Au3BiTe4 in C2/m
functional: PET-OMAD-S (machine-learned potential)
formation energy from the elements: -0.06 eV/atom

Sr3Zr2Se7 in I4/mmm
functional: DFT-PBEsol
formation energy from the elements: -1.55 eV/atom

SnZrGe2O8 in P-42m
functional: DFT-PBEsol
formation energy from the elements: -1.96 eV/atom

In5As2P2Sb in P1, P1 site ordering, fraction of unlike pairs = 56%
functional: DFT-r2SCAN
formation energy from the elements: -0.33 eV/atom

Y2SnTe4 in Cm
functional: DFT-r2SCAN
formation energy from the elements: -1.25 eV/atom

SrScAgTe3 in Cmcm
functional: rVV10
remark: doubtful: it includes the strain energy of another functional's geometry
formation energy from the elements: -1.03 eV/atom

Ge4S3Te in Amm2
functional: PET-MAD-S 1.6 (machine-learned potential)
formation energy from the elements: -0.11 eV/atom

ScZr2As in Cmcm
functional: DFT (LDA)
remark: doubtful: it includes the strain energy of another functional's geometry
formation energy from the elements: -0.75 eV/atom

LaTiPt2Ge2 in P-3m1
functional: SevenNet-l3i5 (machine-learned potential)
formation energy from the elements: -0.96 eV/atom

CaLaIrPt in Amm2
functional: DFT-PBEsol
formation energy from the elements: -0.69 eV/atom

Rb2K2AuBr2Cl in P2/m
functional: DFT-HSE06
formation energy from the elements: -1.52 eV/atom

Hf4NbVSe6Te6 in P1
functional: PET-OMat-S (machine-learned potential)
remark: doubtful: it includes the strain energy of another functional's geometry
formation energy from the elements: -0.88 eV/atom

Rb2TeCl4Br2 in I4/mmm
functional: SCAN
formation energy from the elements: -1.44 eV/atom

NaCaTlSn in F-43m
functional: DFT-PBEsol
formation energy from the elements: -0.40 eV/atom

Ni9In2GaN3 in P-3m1
functional: DFT-PBEsol
formation energy from the elements: -0.21 eV/atom

Ti4MnMoNi2 in P4/mmm
functional: SevenNet-l3i5 (machine-learned potential)
formation energy from the elements: -0.37 eV/atom